{"compound": "WF6 adsorbed on hydroxylated α-Al2O3(1-102), with 4.1 terminal OH and 4.1 bridging OH per nm²", "system": "coverage 0.82 per nm², intact", "method": "rev-vdW-DF2//r2SCAN+rVV10", "remark": "not checked against measurements; a bond of the surface opens", "adsorption energy E_ads (negative = exothermic) [eV]": -2.10}
{"compound": "SnCl4 adsorbed on the clean m-HfO2(-111) surface", "system": "0.76 intact molecules per nm²", "method": "RPBE-D3//r2SCAN+rVV10", "remark": "not checked against measurements", "adsorption energy E_ads (negative = exothermic) [eV]": -1.99}
{"compound": "SiH3N(CH3)2 adsorbed on the Si-terminated NbSi2(10-12) surface pre-covered by 16.9 Nb nm⁻²", "system": "slab cell with a surface area of 1.53 nm²", "method": "optB88-vdW//rev-vdW-DF2", "remark": "the same calculation in rev-vdW-DF2 missed its lab check on clean surfaces; the surface itself rearranges; the layer rearranges into a lower form than its reference; an adsorbed state may be short-lived; it may split as it lands; the layer is metastable", "E_ads (negative if bound) [eV]": -3.12}
{"compound": "W(CO)6 on clean GaAs(110)", "system": "0.74 intact molecules per nm²", "method": "rev-vdW-DF2//r2SCAN+rVV10", "remark": "the same calculation in r2SCAN+rVV10 missed its lab check", "adsorption energy E_ads (negative = exothermic) [eV]": -0.42}
{"compound": "W(NtBu)2(NMe2)2 adsorbed on hydroxylated β-Ga2O3(010), with 5.8 terminal OH and 5.8 bridging OH per nm²", "system": "0.49 intact molecules per nm²", "method": "HSE06-D3//r2SCAN+rVV10", "remark": "not checked against measurements; at best metastable, as a reacted form is lower in r2SCAN+rVV10", "adsorption energy E_ads (negative = exothermic) [eV]": -1.49}
{"compound": "B2H6 on fluorinated cubic bixbyite In2O3(111) with F_br at 3.4 nm⁻²", "system": "0.56 intact molecules per nm²", "method": "ωB97M-V//r2SCAN+rVV10", "remark": "not checked against measurements; at best metastable, as a reacted form is lower in r2SCAN+rVV10", "adsorption energy E_ads (negative = exothermic) [eV]": -0.55}
{"compound": "CH3NH2 adsorbed on Si/Ti-terminated Ti5Si3(0001)", "method": "RPBE//rev-vdW-DF2", "remark": "the same calculation in rev-vdW-DF2 missed its lab check; the program warned about an electronic state", "E_ads (negative if bound) [eV]": -0.85, "formation energy taking CH4(g), NH3(g) and H2(g) as reference states [eV]": 0.31}
{"compound": "atom of iodine bound to the silicon-terminated (10-12) face of TaSi2 already covered with 7.9 CH3 units per square nanometer", "system": "slab cell with a surface area of 1.53 nm²", "method": "optB88-vdW//rev-vdW-DF2", "remark": "the same calculation in rev-vdW-DF2 missed its lab check on clean surfaces; the surface itself rearranges; an adsorbed state may be short-lived; the layer has a lower arrangement that the search missed", "E_ads (negative if bound) [eV]": -2.37, "adsorption energy relative to that on the clean surface (positive = destabilized) [eV]": 0.38}
{"compound": "EtOH adsorbed on β-Si3N4(10-10) with 4.5 NH2 and 4.5 NH per nm²", "system": "0.76 intact molecules per nm²", "method": "rev-vdW-DF2//r2SCAN+rVV10", "remark": "not checked against measurements", "adsorption energy E_ads (negative = exothermic) [eV]": -0.73}
{"compound": "N2H4 adsorbed on Ru(10-15) precovered with 1.2 dmbd per nm²", "system": "1.69 nm² cell, dmbd: 2,3-dimethylbutadiene", "method": "r2SCAN+rVV10//rev-vdW-DF2", "remark": "the same calculation in rev-vdW-DF2 missed its lab check on clean surfaces", "E_ads (negative if bound) [eV]": -2.06}
{"compound": "CH3CH(CH3)OH adsorbate on the Rh(111) slab with a pre-existing adlayer of 1.9 Cp rings/nm²", "system": "slab cell with a surface area of 1.57 nm²", "method": "optB88-vdW//rev-vdW-DF2", "remark": "the same calculation in rev-vdW-DF2 missed its lab check on clean surfaces", "E_ads (negative if bound) [eV]": -0.80}
{"compound": "CH4 adsorbed on Si-terminated tetragonal WSi2(112) precovered with 4.8 CH3 per nm²", "system": "1.24 nm² cell", "method": "optB88-vdW//rev-vdW-DF2", "remark": "the same calculation in rev-vdW-DF2 missed its lab check on clean surfaces", "E_ads (negative if bound) [eV]": -0.18, "adsorption energy relative to that on the clean surface (positive = destabilized) [eV]": 0.01}
{"compound": "ZrCp(NMe2)3 adsorbed on bare GaN(10-10)", "system": "0.55 intact molecules per nm²", "method": "ωB97M-V//r2SCAN+rVV10", "remark": "not checked against measurements; partly dissociated, with a bond stretched by over 18%", "adsorption energy E_ads (negative = exothermic) [eV]": -4.15}
{"compound": "adsorption of NH2 on InP(100)-(2×2) with P–P dimers, each bonded to one H", "system": "0.72 intact molecules per nm²", "method": "rev-vdW-DF2//r2SCAN+rVV10", "remark": "not checked against measurements; a self-trapped state could be lower; the gap nearly closes, so it's sensitive to the cell and method; at best metastable, as a reacted form is lower in r2SCAN+rVV10", "adsorption energy E_ads (negative = exothermic) [eV]": -1.86}
{"compound": "CH3(ad) on an Ir(111) slab preloaded with 1.9 acac ligands per nm²", "system": "1.61 nm² cell, acac: acetylacetonate", "method": "r2SCAN+rVV10//rev-vdW-DF2", "remark": "the same calculation in rev-vdW-DF2 missed its lab check on clean surfaces", "E_ads (negative if bound) [eV]": -2.14}
{"compound": "aniline adsorbed on AlN(10-10), with one F on each top Al and one H on each top N", "system": "coverage 1.08 per nm², intact", "method": "ωB97M-V//r2SCAN+rVV10", "remark": "not checked against measurements", "adsorption energy E_ads (negative = exothermic) [eV]": -0.91}